DFT results

amorphous HfO$_2$ surface with OH at an areal density of 6.7 nm⁻², Cl atom (bonded to Hf of the surface; accepting an H bond from O) of reacted SOCl2 (split into ClO2S (with O from the slab, on Hf) and Cl (on Hf)), adsorbate coverage of 0.84 per nm² | PBEsol ΔSCF on r2SCAN+rVV10 geometries (remark: not checked against measurements; one small patch, and a learned potential made the glass; other products may be lower) | Cl 2p3/2 core-electron binding energy shift (ΔCEBE) relative to Cl bound to S in an isolated SOCl$_2$ molecule -4.39 eV
hafnium mononitride (space group Fm$\bar{3}$m, No. 225), O bound to the Hf vacancy | PBEsol on rescaled r2SCAN geometries (remark: not checked against measurements; a site further from the vacancy may bind it more) | common logarithm of the vacancy content per matrix atom that puts half of the O in O–vacancy complexes at 100 °C -3.4 | common logarithm of the vacancy content per matrix atom that puts half of the O in O–vacancy complexes at 400 °C -2.4 | common logarithm of the vacancy content per matrix atom that puts half of the O in O–vacancy complexes at 800 °C -1.9
β-Ga2O3 (space group C2/m), S on O's site, threefold (two octahedral Ga neighbors) O site, neutral, 1e20 defects/cm³, axes b < c < a | PBEsol (partly with r2SCAN force constants) + T-matrix and Boltzmann transport (remark: the same calculation in r2SCAN missed its lab check) | lattice thermal conductivity along the a axis at room temperature 12.1 W/(m K) | lattice thermal conductivity along the b axis at room temperature 19.5 W/(m K) | lattice thermal conductivity κ$_L$ along c* at room temperature 15.9 W/(m K)
the reaction CH3N(C)CH2CNCH3* + O* → CH3N(C)CH2CNCH2* + OH* on Ni(111) | r2SCAN+rVV10//rev-vdW-DF2 (remark: the same calculation in rev-vdW-DF2 missed its lab check) | transition-state energy relative to the separately adsorbed reactants 1.10 eV
gas-phase dissociative ionization e⁻ + tBuCl → CH3CClCH3 + CH3⁺ + 2 e⁻, parent molecule: tert-butyl chloride | PBE0-D3(BJ)//ωB97X-D3(BJ) | 0 K thermochemical limit for the reaction 13.48 eV
Mo3Si (space group Pm-3n), Ge on Si's site | r2SCAN meta-GGA (remark: not checked against measurements) | formation energy relative to the most stable Ge site in the extreme Mo-rich limit, where a native defect has zero formation energy 0.00 eV | formation energy relative to the most stable Ge site in the extreme Si-rich limit, where a native defect has zero formation energy 0.00 eV | formation energy relative to the most stable Ge site, at the midpoint of the chemical potential range 0.00 eV
gaseous TaF2Cl3, name: trichlorodifluorotantalum | binary-encounter-Bethe (BEB) theory on Hartree-Fock orbitals with an ωB97M-V threshold (remark: not checked against measurements; Hartree-Fock's electronic state may differ from DFT's) | electron-impact TICS at 15 eV 0.584 Å² | electron-impact TICS at 20 eV 3.28 Å² | electron-impact TICS at 30 eV 7.79 Å² | electron-impact TICS at 50 eV 11.9 Å² | electron-impact TICS at 70 eV 13.1 Å² | electron-impact TICS at 100 eV 13.2 Å²
α-Al2O3 (space group R-3c), Sb on Al's site, neutral, 1e20 defects/cm³ | HSE06 (partly with r2SCAN force constants) + T-matrix and Boltzmann transport (remark: the same calculation in r2SCAN missed its lab check) | mean phonon-defect scattering rate τ⁻¹ at 2 THz from the force-constant perturbation V$_K$ alone 0.71 ns⁻¹ | mean phonon-defect scattering rate τ⁻¹ at 3 THz from the force-constant perturbation V$_K$ alone 3.7 ns⁻¹ | mean phonon-defect scattering rate τ⁻¹ at 4 THz from the force-constant perturbation V$_K$ alone 13 ns⁻¹ | mean phonon-defect scattering rate τ⁻¹ at 6 THz from the force-constant perturbation V$_K$ alone 130 ns⁻¹ | mean phonon-defect scattering rate τ⁻¹ at 8 THz from the force-constant perturbation V$_K$ alone 160 ns⁻¹ | mean phonon-defect scattering rate τ⁻¹ at 12 THz from the force-constant perturbation V$_K$ alone 180 ns⁻¹
electron-impact ion-pair formation from gas-phase ReI$_5$ giving ReI$_4$⁺ and I⁻ | PBE0-D3(BJ)//ωB97X-D3(BJ) (remark: not checked against measurements) | 0 K thermochemical limit for the reaction 5.90 eV
amorphous In-Ga-Zn oxide (In:Ga:Zn = 1:3:2), O atom (bonded to 1 In, 1 Ga and 1 Zn; 3.91 Å from the defect) at interstitial H (charge -1; as a hydroxyl; nearest metals Ga at 2.5 Å, Zn at 2.5 Å, Ga at 2.6 Å, In at 3.0 Å and Zn at 3.4 Å) | LAK on r2SCAN geometries (remark: such values missed their lab check; a learned potential made the glass; metals trap two of the electrons, and in HSE06 such forms are almost never as stable as charge +1) | NQCC C_Q for ¹⁷O 4.80 MHz
electron-impact ion-pair formation from gas-phase MnO$_2$ giving MnO⁺ and O⁻ | CCSD(T)//ωB97X-D3(BJ) (remark: not checked against measurements; some of this molecule's thresholds have a large triples correction; spin-contaminated) | 0 K thermochemical limit for the reaction 11.71 eV
Si(111) with every top Si atom bearing a single Cl, etch step H(g) → H (on its neighbour Si), with none of the surface's bonds parted (the first reaction of H• near the Si-Si back bond of (*Si)3SiCl), in-plane supercell area: 1.15 nm2 | transition-state theory on HSE06-D3(BJ)//r2SCAN+rVV10 with a ωB97M-V cluster correction (remark: r2SCAN+rVV10 missed its lab check on barriers; another bond may react more easily; semilocal DFT tends to lower or remove radicals' barriers; the saddle may be that of another motion) | base-10 logarithm of the forward rate per unoccupied site in s⁻¹, from the gas at 1 Torr, 25 °C -0.7 | base-10 logarithm of the forward rate per unoccupied site in s⁻¹, from the gas at 1 Torr, 250 °C 1.8 | base-10 logarithm of the forward rate per unoccupied site in s⁻¹, from the gas at 1 Torr, 600 °C 3.1
bare tetragonal SrTiO3(001), TiO2-ended, etch step CH3F(g) → CH3 (on 1 O) + F (on 1 Ti) (CH3F breaking its C-F bond), 1.21 nm² cell | transition-state theory on HSE06-D3(BJ)//r2SCAN+rVV10 (remark: not checked against measurements) | base-10 logarithm of the forward rate per unoccupied site in s⁻¹, from the gas at 1 Torr, 25 °C -20.5 | base-10 logarithm of the forward rate per unoccupied site in s⁻¹, from the gas at 1 Torr, 250 °C -10.9 | base-10 logarithm of the forward rate per unoccupied site in s⁻¹, from the gas at 1 Torr, 600 °C -5.5 | log10 of the first-order rate constant in s⁻¹ for reaction of the adsorbed reactant at 25 °C -19.7 | log10 of the first-order rate constant in s⁻¹ for reaction of the adsorbed reactant at 250 °C -6.0 | log10 of the first-order rate constant in s⁻¹ for reaction of the adsorbed reactant at 600 °C 1.3
tantalum monophosphide (space group I4$_1$md, No. 109), freestanding [110]-oriented nanowire, 0.92 nm in diameter,, 20 atoms per unit cell, composition Ta$_{10}$P$_{10}$ | RPBE on rescaled r2SCAN geometries | electronic density of states at the Fermi energy, N(E$_F$) 0.463 states/(eV atom)
onefold-coordinated O dangling bond (one Si neighbour) near the interface of SiO$_2$ on Si(001), model 4, depth 7.4 Å from interface 1 into amorphous SiO$_2$, E$_F$ at VBM(Si), relative to gas-phase H$_2$ molecules | HISS (remark: one site in one model; not checked against measurements) | formation energy of the charge state 0 defect from the hydrogen-passivated site 3.29 eV | formation energy of the charge state -1 defect from the hydrogen-passivated site 3.60 eV
surface reaction MoOCl$_2$_ads → MoOCl_ads + Cl_ads on tetragonal MoSi$_2$(110) terminated by both Mo and Si atoms | harmonic transition-state theory on optB88-vdW//rev-vdW-DF2 (remark: the same calculation in rev-vdW-DF2 missed its lab check on barriers; the saddle has no imaginary mode on a rigid slab) | log10 k$_{fwd}$ (s⁻¹) at 200 °C 11.2 | log10 k$_{fwd}$ (s⁻¹) at 300 °C 11.6 | log10 k$_{fwd}$ (s⁻¹) at 400 °C 11.8 | log10 of the reverse rate constant in s⁻¹ at 300 °C, per site at unit coverages 11.1
vapor-phase N$_2$H$_4$ addition to MoOCl$_4$ producing Mo(NH$_2$NH)(OH)Cl$_4$ | r2SCAN-D4//ωB97X-D3(BJ) (remark: not checked against measurements) | heat of reaction ΔH at 298 K -32.8 kJ/mol
anatase TiO2 (space group I41/amd), Al on Ti's site | DD-RSH-CAM (remark: the carriers may be the host's own; a charge may not be stable; this method missed its lab check) | (3+/2+) CTL above the VBM 1.29 eV | (3+/2+) CTL below the CBM 3.37 eV
gas-phase reaction AsMe2(tBu) → AsMe2 + tBu | a collision-limit estimate on ωB97M(2)//PBE0-D3(BJ) (remark: not checked against measurements) | upper limit of log10 k∞ (k∞ in s⁻¹) at 200 °C -7.5 | upper limit of log10 k∞ (k∞ in s⁻¹) at 300 °C -2.7 | upper limit of log10 k∞ (k∞ in s⁻¹) at 400 °C 0.6
gaseous Ru(CH2CHCHCH2)(CO)3 | ωB97M-V//PBE0-D3(BJ) | multiplicity of the electronic ground state 1
clean iridium (111) surface, RuO4 adsorbed, 1.02 nm² periodic slab model | r2SCAN+rVV10 (remark: a lower, reacted state exists) | change in surface dipole moment per simulation cell upon adsorption (positive when its positive end faces outward) -0.26 e Å | ΔΦ 0.46 eV | shift in the adsorption energy due to zero-point vibrations 0.01 eV | entropy of adsorption in the harmonic approximation at 250 °C and 1 bar -180 J/(mol K)
gas-phase CO⁺ formation via e⁻ + RuH$_2$(CO)$_2$ → RuH$_2$(CO) + CO⁺ + 2e⁻ | ωB97M-V//ωB97X-D3(BJ) (remark: not checked against measurements) | 0 K thermochemical limit for the reaction 15.80 eV
gas-phase silylation reaction RhH(CO)$_4$ + SiH$_4$ → Rh(SiH$_3$)(CO)$_4$ + H$_2$ | PBE0-D3(BJ)//ωB97X-D3(BJ) (remark: not checked against measurements) | activation enthalpy ΔH‡ at 298 K for the singlet pathway from isolated reactants 196.9 kJ/mol
the reaction MoF5* → MoF4* + F* on Mo(111) | harmonic transition-state theory on r2SCAN+rVV10//rev-vdW-DF2 (remark: the same calculation in rev-vdW-DF2 missed its lab check on barriers; it probably has a faster way to split; no saddle, as the path falls straight to the products; a reactant or product has no intact minimum; further bonds break past the saddle) | log10 of the reactive sticking probability at 300 °C 0.0
Σ33 (118)[1-10] symmetric tilt grain boundary in bcc Nb | r2SCAN + Landauer transport (remark: this method missed its lab check) | specific resistance 0.600 fΩ m² | average electron reflection coefficient 53.7 % | areal Landauer conductance 0.8951 ×10¹⁵ S/m²
zinc-blende InP (space group F-43m), vacancy of In next to a vacancy of P, in its lowest form at each charge | DD-r2SCAN | (0/2−) CTL above the VBM 0.88 eV | pressure coefficient of the energy separation from the VBM up to the (0/-2) level -90 meV/GPa | ∂(E$_{CBM}$ − ε(0/-2))/∂P 177 meV/GPa
Mg–Xe pair (neutral atoms, isolated), lowest electronic state found, unrestricted calculation | scalar-relativistic r2SCAN | expectation value of S² at a separation of 1.1 Å 0.00 | expectation value of S² at a separation of 1.2 Å 0.00 | expectation value of S² at a separation of 1.3 Å 0.00 | expectation value of S² at a separation of 1.4 Å 0.00 | expectation value of S² at a separation of 1.5 Å 0.00 | expectation value of S² at a separation of 1.6 Å 0.00
wurtzite AlN alloyed with Ti at 8.33% of the metal sites and C at 8.33% of the non-metal sites, 0 GPa, Al$_{44}$Ti$_4$C$_4$N$_{44}$ quasirandom supercell, single configuration | r2SCAN meta-GGA | static dielectric constant perpendicular to c at fixed strain 8.64 | clamped static relative permittivity along the c axis 10.87
gaseous IrOCl3⁻, doublet, anion of: trichlorooxoiridium | ωB97X-D3(BJ) (remark: a ground state's spin is unsure) | zero-point energy E$_{ZP}$ 0.169 eV | minimum harmonic frequency ω$_{min}$ 72 cm^-1 | highest normal-mode frequency (harmonic) 983 cm^-1
vacuum-separated Hf$_{0.5}$Zr$_{0.5}$O$_2$ ($\bar{1}$11) slab containing 5 cation layers and constructed from the monoclinic structure (space group P21/c), Hf/Zr alternating plane by plane, after adsorption of 2 H$_2$O per side per 44 Å² cell | r2SCAN+rVV10 (remark: not checked against measurements; rough) | triplet energy relative to the singlet 4.6 eV
gaseous AsCl2⁻, singlet, anion of: arsenic dichloride | PBE0-D3(BJ)//ωB97X-D3(BJ) (remark: a ground state's spin is unsure) | ΔE(singlet → triplet) excluding zero-point energy 0.01 eV
Ta(CH$_3$OH)(CH$_3$O)N adsorbed on (10$\bar{1}$1)-oriented ε-TaN terminated by nitrogen atoms | rev-vdW-DF2 (remark: this method missed its lab check) | E$_f$ [Ta(s)/CH$_4$(g)/H$_2$O(g)/NH$_3$(g)/H$_2$(g) references] -1.89 eV